- monoclinic gallium oxide, (C_O–C_O) defect complex, charge +1, spin 1/2, on the O site with 3 Ga at a mean 1.91 Å and the O site with 3 Ga at a mean 1.91 Å, about Ci symmetry, nucleus: Ga with 3 O at 1.81 to 1.87 Å and 1 C at 1.97 Å, 1.97 Å from the atom with the most spin, mean of 2 alike: HSE06 (remark: the isotropic part lacks core polarization) gallium-69 contact hyperfine constant 687 MHz, ⁶⁹Ga anisotropic hyperfine parameter b (A∥ = a + 2b) 36.2 MHz
- gallium nitride (GaN), (Mn_Ga–Beᵢ) defect complex, charge +2, spin 2, about Cs symmetry, nucleus: Ga with 4 N at 1.93 to 1.97 Å, 3.2 Å from the atom with the most spin, mean of 2 alike: HSE06 (remark: the isotropic part lacks core polarization) gallium-69 contact hyperfine constant 17.2 MHz, ⁶⁹Ga anisotropic hyperfine parameter b (A∥ = a + 2b) 1.21 MHz